First-principles data

[PET-OMat-S (machine-learned potential)] TaAlN2 (P3m1), (11-20) surface, 7.8 Å film: surface energy = 1.4 J/m2
[DFT-LDA] Y2ZnIn (P4/mmm), (110) surface, 5.1 Å film (remark: doubtful: it includes the strain energy of another functional's geometry): surface energy = 1.3 J/m2